Task: estimate the r2SCAN ΔSCF result for an O atom (neighbours Ga at 1.87 Å (which has 4 O), Zn at 2.08 Å (4 O), Zn at 2.13 Å (4 O), In at 2.19 Å (6 O)) in amorphous InGaZnO$_4$ with a low mass density of 5.24 g cm⁻³ (defect-free, quenched sample 2) (remark: not checked against measurements; a learned potential made the glass).
Answer: core-level O 1s binding-energy shift (relative to its element's mean in the defect-free film) 0.22 eV

Task: estimate the r2SCAN ΔSCF on r2SCAN+rVV10 geometries result for an O atom (bonded to Ru, and to Si of the surface; one of 2 alike) of intact adsorbed RuO4 on Si(100)-(2×1) with the dangling bond of every dimer atom saturated by one Cl (coverage 0.85 per nm²) (remark: not checked against measurements; at best metastable, as a reacted form is lower; a bond of the surface opens; less sure, as electrons probably drifted into a level that the hole pulls down).
Answer: core-level O 1s binding-energy shift (relative to O bonded to Ru in gaseous RuO4) -2.93 eV and final-state (screening) part of the O 1s shift (relative to O bonded to Ru in gaseous RuO4) -1.77 eV